Simulation summary

With PBEsol, we obtain for thortveitite-type indium disilicate a calculated smallest direct gap of 2.684 eV.